Simulation summary

| Crystal | Case | Functional | Remark | Result |
|---|---|---|---|---|
| transition state for F penetration into the Si-terminated PtSi(011) surface | b < a < c, F coverage 1.3 nm⁻², linking the lowest-energy adsorption site and the lowest-energy site no deeper than 2.37 Å | rev-vdW-DF2 | the saddle leads to a state with a displaced host atom | vibrational frequency of F in the fixed host (lower of two modes across the path) 271 cm⁻¹; vibrational frequency of F in the fixed host (higher of two modes across the path) 418 cm⁻¹ |
| atomic F on the Al-terminated γ-TiAl(110) surface | indices of the four-atom cell, the most weakly bound atom of an adsorbed layer of 10.2 F atoms/nm² (7 per cell), with the others left on the surface, most stable site | rev-vdW-DF2 | - | vibrational frequency of F in the fixed host (lowest of three modes) 128 cm⁻¹; vibrational frequency of F in the fixed host (middle of three modes) 252 cm⁻¹; vibrational frequency of F in the fixed host (highest of three modes) 405 cm⁻¹ |
| transition state for diffusion of F into the Si-terminated hexagonal MoSi2(10-11) surface | 5.6 F/nm² (4/cell), weakest-bound adatom, surface ↔ subsurface (≤ 2.15 Å deep), most stable site of each, rest on the surface | rev-vdW-DF2 | rough, as the saddle is mainly a motion of other atoms; the saddle leads to a state with another adatom moved | vibrational frequency of F in the fixed host (lower of two modes across the path) 361 cm⁻¹; vibrational frequency of F in the fixed host (higher of two modes across the path) 506 cm⁻¹ |